substitutional hydrogen on an oxygen site, H_O, in amorphous indium gallium tin oxide (In:Ga:Sn = 1:1:1), mean over sites by hybrid DFT (HSE06) (remark: a learned potential made the glass; not checked against measurements) → reaction energy per H for filling the vacancy from H₂ gas (negative = favorable), charge state 0 when empty and +1 when filled, Fermi level at the CBM -0.27 eV, reaction energy per H for filling the vacancy from H₂ gas (negative = favorable), charge state +2 when empty and +1 when filled, Fermi level at the CBM -0.13 eV